DFT results

## a-Sn0.49In0.35Ge0.16O1.825
r2SCAN+rVV10 results
remark: a learned potential made the glass
⟨Z*⟩ of Ge: 3.66 e
⟨Z*⟩ of In: 3.38 e
⟨Z*⟩ of O: -2.07 e
⟨Z*⟩ of Sn: 4.11 e

## a-In0.75Si0.19Sn0.06O1.625
r2SCAN+rVV10 results
remark: a learned potential made the glass
⟨Z*⟩ of In: 3.28 e
⟨Z*⟩ of O: -2.04 e
⟨Z*⟩ of Si: 3.27 e
⟨Z*⟩ of Sn: 3.96 e

## a-As0.5S0.5
r2SCAN+rVV10 results
remark: a learned potential made the glass
⟨Z*⟩ of As: 1.32 e
⟨Z*⟩ of S: -1.32 e

## amorphous Ta74Mg19Al7 oxide
r2SCAN+rVV10 results
remark: a learned potential made the glass
⟨Z*⟩ of Al: 3.31 e
⟨Z*⟩ of Mg: 2.27 e
⟨Z*⟩ of O: -2.36 e
⟨Z*⟩ of Ta: 5.95 e

## a-Ge0.11Si0.1As0.17Se0.62
r2SCAN+rVV10 results
remark: a learned potential made the glass
⟨Z*⟩ of As: 1.32 e
⟨Z*⟩ of Ge: 2.32 e
⟨Z*⟩ of Se: -1.15 e
⟨Z*⟩ of Si: 2.36 e

## a-Si0.22Sb0.12Te0.27Se0.39
r2SCAN+rVV10 results
remark: a learned potential made the glass
⟨Z*⟩ of Sb: 2.34 e
⟨Z*⟩ of Se: -1.45 e
⟨Z*⟩ of Si: 2.28 e
⟨Z*⟩ of Te: -0.83 e

## a-Sn0.8Ge0.2O2
r2SCAN+rVV10 results
remark: a learned potential made the glass
⟨Z*⟩ of Ge: 3.64 e
⟨Z*⟩ of O: -2.03 e
⟨Z*⟩ of Sn: 4.18 e

## amorphous Zr93La7 oxide
r2SCAN+rVV10 results
remark: a learned potential made the glass
⟨Z*⟩ of La: 4.38 e
⟨Z*⟩ of O: -2.60 e
⟨Z*⟩ of Zr: 5.16 e

## a-Sn0.74Hf0.26O2
r2SCAN+rVV10 results
remark: a learned potential made the glass
⟨Z*⟩ of Hf: 4.96 e
⟨Z*⟩ of O: -2.19 e
⟨Z*⟩ of Sn: 4.17 e

## amorphous Sb40Se47S13
r2SCAN+rVV10 results
remark: a learned potential made the glass
⟨Z*⟩ of S: -2.36 e
⟨Z*⟩ of Sb: 3.29 e
⟨Z*⟩ of Se: -2.15 e

## a-HfSiOxNy (Hf:Si = 72:28, O:N = 50:50)
r2SCAN+rVV10 results
remark: a learned potential made the glass
⟨Z*⟩ of Hf: 4.74 e
⟨Z*⟩ of N: -2.99 e
⟨Z*⟩ of O: -2.49 e
⟨Z*⟩ of Si: 3.46 e

## a-Zr0.37Hf0.27Ti0.19La0.17O1.915
r2SCAN+rVV10 results
remark: a learned potential made the glass
⟨Z*⟩ of Hf: 5.05 e
⟨Z*⟩ of La: 4.39 e
⟨Z*⟩ of O: -2.56 e
⟨Z*⟩ of Ti: 4.69 e
⟨Z*⟩ of Zr: 5.09 e

## a-Zn0.46In0.26Si0.15Mg0.13O1.28
r2SCAN+rVV10 results
remark: a learned potential made the glass
⟨Z*⟩ of In: 3.12 e
⟨Z*⟩ of Mg: 2.06 e
⟨Z*⟩ of O: -1.97 e
⟨Z*⟩ of Si: 3.19 e
⟨Z*⟩ of Zn: 2.07 e

## a-Sn0.41Zn0.39Ga0.2O1.51
r2SCAN+rVV10 results
remark: a learned potential made the glass
⟨Z*⟩ of Ga: 3.01 e
⟨Z*⟩ of O: -2.05 e
⟨Z*⟩ of Sn: 4.00 e
⟨Z*⟩ of Zn: 2.18 e

## a-Sb0.36Te0.38Se0.26
r2SCAN+rVV10 results
remark: a learned potential made the glass
⟨Z*⟩ of Sb: 3.60 e
⟨Z*⟩ of Se: -2.58 e
⟨Z*⟩ of Te: -1.64 e

## amorphous Ge17Sn14Se69
r2SCAN+rVV10 results
remark: a learned potential made the glass
⟨Z*⟩ of Ge: 2.47 e
⟨Z*⟩ of Se: -1.18 e
⟨Z*⟩ of Sn: 2.82 e

## amorphous Ge19Se72S9
r2SCAN+rVV10 results
remark: a learned potential made the glass
⟨Z*⟩ of Ge: 2.40 e
⟨Z*⟩ of S: -1.26 e
⟨Z*⟩ of Se: -0.48 e

## a-In0.71Sn0.29O1.65
r2SCAN+rVV10 results
remark: a learned potential made the glass
⟨Z*⟩ of In: 3.30 e
⟨Z*⟩ of O: -2.14 e
⟨Z*⟩ of Sn: 4.04 e

## a-In0.92W0.08O1.62
r2SCAN+rVV10 results
remark: a learned potential made the glass
⟨Z*⟩ of In: 3.33 e
⟨Z*⟩ of O: -2.19 e
⟨Z*⟩ of W: 6.07 e

## a-BSiYOxNy (B:Si:Y = 58:24:18, O:N = 57:43)
r2SCAN+rVV10 results
remark: a learned potential made the glass
⟨Z*⟩ of B: 2.10 e
⟨Z*⟩ of N: -2.18 e
⟨Z*⟩ of O: -1.89 e
⟨Z*⟩ of Si: 3.27 e
⟨Z*⟩ of Y: 3.66 e

## amorphous Si89B11 oxynitride with 62% N
r2SCAN+rVV10 results
remark: a learned potential made the glass
⟨Z*⟩ of B: 2.06 e
⟨Z*⟩ of N: -2.23 e
⟨Z*⟩ of O: -1.92 e
⟨Z*⟩ of Si: 3.27 e

## amorphous Si54Na30Zr16 oxide
r2SCAN+rVV10 results
remark: a learned potential made the glass
⟨Z*⟩ of Na: 1.10 e
⟨Z*⟩ of O: -1.77 e
⟨Z*⟩ of Si: 3.14 e
⟨Z*⟩ of Zr: 4.41 e

## a-In0.81Sn0.11Zn0.08O1.52
r2SCAN+rVV10 results
remark: a learned potential made the glass
⟨Z*⟩ of In: 3.26 e
⟨Z*⟩ of O: -2.15 e
⟨Z*⟩ of Sn: 4.00 e
⟨Z*⟩ of Zn: 2.19 e

## a-Hf0.4Ta0.35Ba0.25O1.925
r2SCAN+rVV10 results
remark: a learned potential made the glass
⟨Z*⟩ of Ba: 2.86 e
⟨Z*⟩ of Hf: 4.84 e
⟨Z*⟩ of O: -2.35 e
⟨Z*⟩ of Ta: 5.33 e